fivefold site of ScF$_3$(100), ligand transfer F* + Zn(CH3)2 → CH3* + ZnF(CH3), which hands CH3 to a top Sc atom (originally bonded to 5 F), surface unit cell of 1.62 nm² by HSE06-D3(BJ)//r2SCAN+rVV10 (remark: r2SCAN+rVV10 missed its lab check on barriers; no saddle was found; the product has a lower form) => energy barrier from the adsorbed state 3.18 eV, overall barrier including desorption (largest rise from any state to a later one) 3.18 eV
diamond cubic Si (space group Fd-3m), As on Si's site next to interstitial Cl, net spin 1 μB at charge +1 and 0 μB at charge 0, in a metastable form at charge 0 by DD-r2SCAN (remark: one charge is never the lowest (negative U); other motions may carry the capture; one vibration describes it poorly; such barriers missed their lab check, and real ones can be far lower) => nonradiative hole capture barrier in the Marcus approximation, charge state 0 before capture 0.30 eV
reaction Ru(Me-amd)2(CO)2* → Ru(Me-amd)2(CO)* + CO* on Ru(0001) precovered with 10.1 H per nm², 1.59 nm² cell, Me-amd: N,N'-dimethylacetamidinate by harmonic transition-state theory on optB88-vdW//rev-vdW-DF2 (remark: the same calculation in rev-vdW-DF2 missed its lab check on clean surfaces' barriers; the search may have missed a lower arrangement of the layer; may be too fast, as any rise to the separated fragments isn't counted) => log10(k$_f$/s⁻¹) at 200 °C 8.8, log10(k$_f$/s⁻¹) at 300 °C 9.6, log10(k$_f$/s⁻¹) at 400 °C 10.1
Cl-terminated α-cristobalite SiO$_2$(101) (4.9 Cl nm⁻²), etch step (*O)3SiCl + HF(g) + NH3(g) → (*O)2SiClF + *OH + NH3(g) (HF breaking the Si-O back bond, with NH3 as the proton's relay), 1.63 nm² supercell by rev-vdW-DF2//r2SCAN+rVV10 (remark: r2SCAN+rVV10 missed its lab check on barriers; a better way to the gas may need less) => overall energy barrier (largest increase from any state to a subsequent one, including desorption) 1.14 eV
a-In-Ga-O (cation ratio In:Ga = 1:5), O atom (bonded to 3 Ga; 3.14 Å from the defect) at interstitial H (charge -1; as a hydroxyl; nearest metals Ga at 2.4 Å, Ga at 2.7 Å, In at 2.7 Å, Ga at 2.8 Å and In at 3.2 Å) by r²SCAN (remark: not checked against measurements; a learned potential made the glass; it may ionize in a larger cell; metals trap two of the electrons, and in HSE06 such forms are almost never as stable as charge +1; without the cell's charged background, about 0.2 eV higher per unit of positive charge; with the core hole its sign may differ) => ΔE$_B$(O 1s, initial state) with respect to the pristine-film O average -0.37 eV, initial-state contribution to the O 1s binding energy shift, referenced to the same atom with no defect present -0.20 eV
intermediate in the aqueous cleavage of the Si-O bond of Si(NH2)3-OSiH3 (a cluster model of silicon oxynitride) by OH⁻ with N(CH3)4⁺, 3 further explicit waters, etchant at 1 mol/L, its parts already together, associative path; at this point: adduct by B3LYP-D4/C-PCM => interatomic distance r(Si-O) for the bond to the departing group 1.802 Å
the gas-phase dissociation TeCl(OSiMe3)⁺ → TeCl⁺ + OSiMe3 by ωB97M-V//ωB97X-D3(BJ) (remark: not checked against measurements) => reaction energy for dissociation at 0 K 3.72 eV
a-Ga-Zn-O (cation ratio Ga:Zn = 2:1), Ga atom (bonded to 5 O; to 4 O without the defect; 2.55 Å from the defect) at interstitial H (charge +1; as a hydroxyl; nearest metals Zn at 2.4 Å, Zn at 2.5 Å, Ga at 2.6 Å, Zn at 2.7 Å and Ga at 3.0 Å) by r²SCAN (remark: such values missed their lab check; a learned potential made the glass; includes a lasting rearrangement of the glass) => ⁷¹Ga quadrupole coupling C_Q (eQV_zz/h) -15.9 MHz, asymmetry parameter of the nuclear quadrupole interaction 0.62
gas-phase protolysis RhCp(CO)2 + HBr → RhBr(CO)$_2$ + CpH by PBE0-D3(BJ)//ωB97X-D3(BJ) (remark: the same calculation in ωB97M-V missed its lab check on transition metals' reaction enthalpies) => ΔH$_r$(T = 298 K) 78.1 kJ/mol
bare TiN(100), ordered monolayer of the phosphonic acid C6H2F5O3P (R-PO(OH)2 → RPO3H* + ½ H2, R = pentafluorophenyl), 3.74 molecules per nm², 2 per cell by rev-vdW-DF2 (remark: this kind of calculation missed its lab check; such changes were mostly too negative) => overlayer-induced change in work function ΔW 1.73 eV
cubic Sc$_2$O$_3$, Zr–H complex (Zr$_\text{Sc}$–H$_\text{i}$), charge 0, on the Sc site with 6 O at 2.08 to 2.16 Å, atom: Zr with 1 H at 2.03 Å and 6 O at 2.07 to 2.22 Å, part of the defect by r²SCAN => Zr Bader charge q (ground state) 2.57 e
substitutional Ru on Si sites at the (112)[1-10] symmetric tilt grain boundary of C11b-WSi$_2$, A = 0.82 nm² per solute by r²SCAN (remark: not checked against measurements) => solute-induced change in the work of separation per solute atom in the Rice-Wang model, lowest-energy site on either fracture surface (negative = embrittling) -0.02 eV, change in work of separation per unit area (solute at its most stable site on either fracture surface) 0.00 J/m², free-surface segregation energy ΔE$_{seg}$^FS in WSi$_2$, relative to the solute on a substitutional bulk site, for the most stable site on either fracture surface (negative = segregation favored) -2.42 eV
amorphous Ti45N30O25, melt-quenched by LDA on PBEsol geometries (remark: a learned potential made the glass) => g(E$_F$) 0.44 states/(eV atom)
(2×1)-reconstructed Si$_{0.5}$Ge$_{0.5}$(100) surface with each dimer atom terminated by one fluorine atom, etch step F2(g) → F (on a further Ge and a further Ge) + F (on the site's neighbour Ge), with the surface's Ge-Ge parted (the first reaction of F2 near the Si-Ge back bond of (*Ge)(*GeF)(*Si)SiF), near the site: one Ge that starts bonded to Si at 2.39, Ge at 2.44, Ge at 2.44 and Ge at 2.45 Å, 1.22 nm² cell by r2SCAN+rVV10 (remark: one random arrangement of the alloy) => change in outward dipole moment per cell from the initial surface to the transition state -0.02 e Å, Hirshfeld charge on the reacting Ge atom at the transition state -0.02 e, Hirshfeld charge on the reacting Si atom at the transition state 0.21 e, shift in the cell's outward dipole moment in the adsorbed-product state, referenced to the surface before the step -0.03 e Å
cassiterite (SnO$_2$), Ta–Zn complex (Ta$_\text{Sn}$–Zn$_\text{Sn}$), charge +1, spin 1, about C1 symmetry, nucleus: Zn with 4 O at 1.94 to 2.22 Å, part of the defect, 2.31 Å from the atom with the most spin by PBEsol on HSE06 geometries (remark: not a gapped ground state in this method) => ⁶⁷Zn electric quadrupole coupling e²qQ/h 17.2 MHz, local spin population from Voronoi analysis 0.016 electrons
amorphous Hf2Si2O5N2, reaction Hf-O + NH3 → Hf-NH2 + H-O of one molecule with one Hf-O bond, at one 1.96 Å bond picked for a low product, with the attacked Hf bonded to 6 O, and the leaving O to 2 Hf at an angle of 147° to the bond by rev-vdW-DF2 on r2SCAN+rVV10 geometries (remark: barely checked against measurements; a learned potential made the glass; other bonds change too; probably about 0.2 eV too low, to judge by coupled cluster on molecules; the search is unsure in glasses with a metal; the attacked bond doesn't fully break) => ΔE‡ (relative to the separated gas molecule and glass) 0.15 eV